Calculated properties

- trigonal Nb3V8Al [P3m1], neutral antisite Al on the Nb sublattice (next to 1 Al, 3 Nb and 12 V), 36-atom supercell: HSE06 density of states within about 0.4 eV of the Fermi level 0.837 states/eV per atom
- Pd2Au3Cu [C2/m], neutral Pd vacancy (site 3 of 3), 36-atom cell: PBEsol density of states within about 0.4 eV of the Fermi level 0.458 states/eV per atom
- hexagonal Hf3Rh3Ni2B [P-62m]: r²SCAN density of states within about 0.4 eV of the Fermi level 0.411 states/eV per atom
- orthorhombic Ca2PtAu [Amm2], La substituting for Ca (next to 4 Au and 3 Pt), 1-in-12 replacement: PBEsol density of states within about 0.4 eV of the Fermi level 0.410 states/eV per atom
- cubic IrPt3 [Pm-3m], Ni substituting for Ir, 1-in-8 replacement: HSE06 density of states within about 0.4 eV of the Fermi level 1.052 states/eV per atom
- tetragonal Ti2Co8CuNi [P-4m2]: PBEsol density of states within about 0.4 eV of the Fermi level 1.290 states/eV per atom, spin polarisation near the Fermi level -55.96 %, largest spin moment on one atom 1.258 μB, energy of mixing from TiCo4Cu and TiCo4Ni in the F-43m structure -0.378 meV/atom
- RhIn6 [P4/mmm], neutral In-on-Rh antisite, 28-atom cell: r²SCAN density of states within about 0.4 eV of the Fermi level 0.456 states/eV per atom
- monoclinic Cr3Ga4 [C2/m], vanadium substituting for Cr (next to 5 Cr and 7 Ga), 1-in-18 replacement: r2SCAN+rVV10 density of states within about 0.4 eV of the Fermi level 0.635 states/eV per atom
- hexagonal BaPtCu [P-6m2]: r2SCAN+D3(BJ)-ATM density of states within about 0.4 eV of the Fermi level 0.400 states/eV per atom
- trigonal LaCuIn [P31m], Sn substituting for In, 1-in-9 replacement: HSE12s density of states within about 0.4 eV of the Fermi level 0.561 states/eV per atom
- tetragonal PtCuAl6 [P4/mmm], In substituting for Al (site 1 of 3), 1-in-24 replacement: r²SCAN density of states within about 0.4 eV of the Fermi level 0.339 states/eV per atom
- monoclinic RuCoNi6Si8 [Pm]: r2SCAN+rVV10 density of states within about 0.4 eV of the Fermi level 0.274 states/eV per atom
- orthorhombic V2WMoTe8 [Pmm2], Se substituting for Te (next to 2 Mo and 1 V), 1-in-16 replacement: r2SCAN+rVV10 density of states within about 0.4 eV of the Fermi level 0.409 states/eV per atom, net spin moment of the cell 3.406 μB, largest spin moment on one atom 1.343 μB
- rhombohedral Pt4CuAl7 [R3m], neutral vacant Pt site (site 3 of 4), 48-atom supercell: r²SCAN density of states within about 0.4 eV of the Fermi level 0.366 states/eV per atom
- orthorhombic Y5Pd2Ag [Fmmm], neutral vacant Y site (3-fold site), 32-atom supercell: HISS density of states within about 0.4 eV of the Fermi level 0.802 states/eV per atom
- monoclinic MoAl5 [C2/c], Si substituting for Mo, 1-in-6 replacement: LDA density of states within about 0.4 eV of the Fermi level 0.353 states/eV per atom
- anti-ThCr2Si2-type La2BiO2, vanadium substituting for La, 1-in-10 replacement: r2SCAN+rVV10 density of states within about 0.4 eV of the Fermi level 0.187 states/eV per atom, spin polarisation near the Fermi level 13.19 %, net spin moment of the cell 2.025 μB, largest spin moment on one atom 1.596 μB
- monoclinic Pt4S4Se3Te [Pm], Bi substituting for S (site 3 of 4), 1-in-8 replacement: LDA density of states within about 0.4 eV of the Fermi level 0.293 states/eV per atom
- tetragonal TiRu3Al2 [P4/mmm], neutral antisite Ti on the Al sublattice, 24-atom supercell: HSE06 density of states within about 0.4 eV of the Fermi level 0.378 states/eV per atom
- tetragonal La2Pd4AuAl3 [P-4m2]: HSE06 density of states within about 0.4 eV of the Fermi level 0.512 states/eV per atom
- tetragonal Ca2Ir4ZnGe3 [P-4m2], neutral vacant Ir site (site 3 of 3), 30-atom supercell: r2SCAN+SOC density of states within about 0.4 eV of the Fermi level 0.380 states/eV per atom
- C40 tantalum disilicide: AM05 density of states within about 0.4 eV of the Fermi level 0.311 states/eV per atom
- monoclinic Ir2AuZn3 [P2/m]: LDA density of states within about 0.4 eV of the Fermi level 0.241 states/eV per atom
- cubic Sc2Rh6B [Fm-3m], neutral vacant Sc site, 36-atom supercell: r²SCAN density of states within about 0.4 eV of the Fermi level 0.760 states/eV per atom